When Ba$_{2}$SbBr in R$\bar{3}$m is calculated with HSE06, the computed band gap E$_{g}$ is 1.46 eV.